[HSE06 on r²SCAN geometries] In-Ga-O in the amorphous phase (In:Ga at. ratio 1:2), O atom (bonded to 3 Ga; 2.73 Å from the defect) at an O vacancy holding one H (charge +1; as H on metal; the missing O was bonded to 4 Ga; nearest metals Ga at 1.8 Å, Ga at 2.0 Å, Ga at 2.2 Å, Ga at 2.2 Å and Ga at 3.3 Å) (remark: such values missed their lab check; a learned potential made the glass): ¹⁷O NMR quadrupolar coupling parameter C_Q = 6.98 MHz
[r²SCAN] amorphous InGaZnO4 of low density (5.24 g/cm³), O atom (neighbours Ga at 1.91 Å (which has 3 O), Zn at 1.93 Å (4 O), Zn at 2.02 Å (3 O), Zn at 2.09 Å (4 O); 2.68 Å from the defect) at an O vacancy holding one H (charge -1; as H on metal; the missing O was bonded to 1 In, 1 Ga and 1 Zn; nearest metals In at 1.5 Å, Ga at 1.7 Å, Zn at 1.9 Å, Zn at 3.4 Å and Zn at 3.4 Å) (remark: such values missed their lab check; a learned potential made the glass; metals trap two of the electrons, and in HSE06 such forms are almost never as stable as charge +1): ¹⁷O NMR quadrupolar coupling parameter C_Q = -3.02 MHz, quadrupolar asymmetry = 0.34
[HSE06 on r²SCAN geometries] amorphous In-Ga-Zn oxide (In:Ga:Zn = 2:1:1), O atom (neighbours Ga at 1.97 Å (which has 4 O), Ga at 1.99 Å (4 O), Zn at 2.11 Å (4 O), In at 2.30 Å (6 O); 2.21 Å from the defect) at an O vacancy (charge +2; the missing O was bonded to 1 In, 1 Ga and 1 Zn; nearest metals Ga at 2.1 Å, Zn at 2.1 Å, In at 2.3 Å, In at 3.7 Å and In at 3.8 Å) (remark: such values missed their lab check; a learned potential made the glass): ¹⁷O NMR quadrupolar coupling parameter C_Q = -4.10 MHz, quadrupolar asymmetry = 0.72
[LAK on r²SCAN geometries] amorphous Ga-Zn oxide (Ga:Zn = 1:5), O atom (bonded to 1 Ga and 3 Zn; 2.85 Å from the defect) at interstitial H (charge +1; as a hydroxyl; nearest metals Zn at 2.4 Å, Zn at 2.4 Å, Zn at 2.6 Å, Zn at 2.8 Å and Zn at 2.8 Å) (remark: such values missed their lab check; a learned potential made the glass; includes a lasting rearrangement of the glass): ¹⁷O NMR quadrupolar coupling parameter C_Q = -2.16 MHz
[LAK on r²SCAN geometries] amorphous form of Ga2O3, O atom (bonded to 3 Ga; 2.50 Å from the defect) at an O vacancy holding one H (charge -1; as H on metal; the missing O was bonded to 4 Ga; nearest metals Ga at 1.2 Å, Ga at 1.5 Å, Ga at 3.2 Å, Ga at 3.4 Å and Ga at 3.4 Å) (remark: such values missed their lab check; a learned potential made the glass; metals trap two of the electrons, and in HSE06 such forms are almost never as stable as charge +1): ¹⁷O NMR quadrupolar coupling parameter C_Q = 5.48 MHz
[HSE06 on r²SCAN geometries] amorphous In-Ga-Zn oxide (In:Ga:Zn = 1:1:4), O atom (of a hydroxyl; neighbours Zn at 2.04 Å (which has 5 O), Zn at 2.05 Å (4 O), In at 2.14 Å (5 O); H at 0.991 Å; 0.99 Å from the defect) at interstitial H (charge +1; as a hydroxyl; nearest metals In at 2.5 Å, Zn at 2.5 Å, Zn at 2.5 Å, Zn at 2.7 Å and In at 2.8 Å) (remark: such values missed their lab check; a learned potential made the glass; includes a lasting rearrangement of the glass; the sign means little, as η is near 1): ¹⁷O NMR quadrupolar coupling parameter C_Q = 4.57 MHz, quadrupolar asymmetry = 0.89
[HSE06 on r²SCAN geometries] amorphous phase of In-Ga-Zn-O with 3:1:1 cation stoichiometry, O atom (of a hydroxyl; neighbours In at 2.16 Å (which has 5 O), In at 2.27 Å (6 O); H at 0.980 Å; 0.98 Å from the defect) at interstitial H (charge -1; as a hydroxyl; nearest metals In at 2.7 Å, In at 2.7 Å, In at 2.9 Å, In at 3.0 Å and Ga at 3.0 Å) (remark: such values missed their lab check; a learned potential made the glass; metals trap two of the electrons, and in HSE06 such forms are almost never as stable as charge +1): ¹⁷O NMR quadrupolar coupling parameter C_Q = -5.62 MHz, quadrupolar asymmetry = 0.59
[HSE06 on r²SCAN geometries] Ga-Zn-O in the amorphous phase (Ga:Zn at. ratio 5:1), O atom (bonded to 2 Ga and 1 Zn; 2.50 Å from the defect) at an O vacancy holding one H (charge -1; as H on metal; the missing O was bonded to 2 Ga and 1 Zn; nearest metals Ga at 1.2 Å, Ga at 1.8 Å, Zn at 2.5 Å, Ga at 3.3 Å and Ga at 3.3 Å) (remark: such values missed their lab check; a learned potential made the glass; metals trap two of the electrons, and in HSE06 such forms are almost never as stable as charge +1; the sign means little, as η is near 1): ¹⁷O NMR quadrupolar coupling parameter C_Q = 5.05 MHz
[LAK on r²SCAN geometries] amorphous phase of In-Ga-Zn-O with 1:1:2 cation stoichiometry, O atom (bonded to 1 In, 1 Ga and 2 Zn; 2.74 Å from the defect) at interstitial H (charge -1; as a hydroxyl; nearest metals Ga at 2.3 Å, Zn at 2.4 Å, Zn at 2.5 Å, Zn at 2.5 Å and In at 3.1 Å) (remark: such values missed their lab check; a learned potential made the glass; it may ionize in a larger cell; metals trap two of the electrons, and in HSE06 such forms are almost never as stable as charge +1): ¹⁷O NMR quadrupolar coupling parameter C_Q = -2.12 MHz
[HSE06 on r²SCAN geometries] amorphous phase of In-Ga-Zn-O with 4:2:3 cation stoichiometry, O atom (bonded to 1 In and 3 Zn at 1.97 to 2.14 Å), quenched sample no. 6, free of defects (remark: such values missed their lab check; a learned potential made the glass): ¹⁷O NMR quadrupolar coupling parameter C_Q = 2.61 MHz
[HSE06 on r²SCAN geometries] amorphous form of In2O3, O atom (bonded to 4 In at 2.18 to 2.31 Å) (the lower in coupling of 2 such), quenched sample no. 4, free of defects (remark: such values missed their lab check; a learned potential made the glass): ¹⁷O NMR quadrupolar coupling parameter C_Q = -1.83 MHz
[LAK on r²SCAN geometries] In-Zn-O in the amorphous phase (In:Zn at. ratio 1:3), O atom (bonded to 4 Zn at 1.90 to 2.05 Å), quenched sample no. 4, free of defects (remark: such values missed their lab check; a learned potential made the glass): ¹⁷O NMR quadrupolar coupling parameter C_Q = 1.63 MHz
[r²SCAN] amorphous In-Ga-Zn oxide (In:Ga:Zn = 1:3:2), O atom (bonded to 1 In, 1 Ga and 1 Zn; 3.56 Å from the defect) at an O vacancy holding one H (charge -1; as H on metal; the missing O was bonded to 2 In, 1 Ga and 1 Zn; nearest metals In at 2.0 Å, In at 2.2 Å, Ga at 2.2 Å, Zn at 2.3 Å and Ga at 3.5 Å) (remark: such values missed their lab check; a learned potential made the glass; metals trap two of the electrons, and in HSE06 such forms are almost never as stable as charge +1): ¹⁷O NMR quadrupolar coupling parameter C_Q = 5.26 MHz, quadrupolar asymmetry = 0.27
[LAK on r²SCAN geometries] amorphous In-Ga-Zn oxide (In:Ga:Zn = 2:1:3), O atom (bonded to 1 Ga and 3 Zn; 3.25 Å from the defect) at interstitial H (charge +1; as a hydroxyl; nearest metals Zn at 2.3 Å, In at 2.3 Å, Zn at 2.4 Å, Ga at 2.7 Å and Zn at 3.0 Å) (remark: such values missed their lab check; a learned potential made the glass): ¹⁷O NMR quadrupolar coupling parameter C_Q = -1.88 MHz
[HSE06 on r²SCAN geometries] amorphous phase of In-Ga-Zn-O with 10:1:1 cation stoichiometry, O atom (bonded to 2 In and 1 Ga; 3.00 Å from the defect) at interstitial H (charge -1; as a hydroxyl; nearest metals Ga at 2.4 Å, In at 2.8 Å, In at 3.0 Å, In at 3.1 Å and In at 3.1 Å) (remark: such values missed their lab check; a learned potential made the glass; metals trap two of the electrons, and in HSE06 such forms are almost never as stable as charge +1; includes a lasting rearrangement of the glass): ¹⁷O NMR quadrupolar coupling parameter C_Q = 3.76 MHz
[HSE06 on r²SCAN geometries] amorphous phase of In-Ga-Zn-O with 3:1:2 cation stoichiometry, O atom (bonded to 2 Ga and 1 Zn; 2.89 Å from the defect) at interstitial H (charge +1; as a hydroxyl; nearest metals Zn at 2.2 Å, Ga at 2.5 Å, Ga at 2.8 Å, Zn at 2.8 Å and In at 3.0 Å) (remark: such values missed their lab check; a learned potential made the glass): ¹⁷O NMR quadrupolar coupling parameter C_Q = 5.89 MHz
[r²SCAN with semicore states] Ga-Zn-O in the amorphous phase (Ga:Zn at. ratio 1:2), O atom (bonded to 3 Ga at 1.87 to 1.94 Å), quenched sample no. 1, free of defects (remark: such values missed their lab check; a learned potential made the glass): ¹⁷O NMR quadrupolar coupling parameter C_Q = 4.33 MHz
[HSE06 on r²SCAN geometries] amorphous phase of In-Ga-Zn-O with 4:1:1 cation stoichiometry, O atom (bonded to 2 In, 1 Ga and 1 Zn; 3.04 Å from the defect) at an O vacancy holding two H (charge +2; as one H on metal and a hydroxyl; the missing O was bonded to 2 In, 1 Ga and 1 Zn; nearest metals In at 1.6 Å, Ga at 2.4 Å, In at 2.5 Å, Zn at 2.8 Å and In at 3.7 Å) (remark: such values missed their lab check; a learned potential made the glass; the sign means little, as η is near 1): ¹⁷O NMR quadrupolar coupling parameter C_Q = 2.07 MHz
[LAK on r²SCAN geometries] amorphous In-Ga-Zn oxide (In:Ga:Zn = 5:1:3), O atom (bonded to 3 In and 1 Zn; 2.99 Å from the defect) at interstitial H (charge +1; as a hydroxyl; nearest metals Zn at 2.3 Å, Zn at 2.6 Å, In at 2.6 Å, In at 2.6 Å and Ga at 2.8 Å) (remark: such values missed their lab check; a learned potential made the glass; the sign means little, as η is near 1): ¹⁷O NMR quadrupolar coupling parameter C_Q = 1.66 MHz
[r²SCAN] In-Zn-O in the amorphous phase (In:Zn at. ratio 5:1), O atom (bonded to 3 In at 1.99 to 2.11 Å), quenched sample no. 1, free of defects (remark: such values missed their lab check; a learned potential made the glass): ¹⁷O NMR quadrupolar coupling parameter C_Q = 4.71 MHz, quadrupolar asymmetry = 0.11
[LAK on r²SCAN geometries] amorphous phase of In-Ga-Zn-O with 1:3:6 cation stoichiometry, O atom (bonded to 1 In, 1 Ga and 2 Zn; 2.76 Å from the defect) at an O vacancy holding two H (charge 0; as two H on metals; the missing O was bonded to 1 Ga and 3 Zn; nearest metals Zn at 2.0 Å, Zn at 2.1 Å, Ga at 2.6 Å, Zn at 2.8 Å and Zn at 3.3 Å) (remark: such values missed their lab check; a learned potential made the glass): ¹⁷O NMR quadrupolar coupling parameter C_Q = -2.56 MHz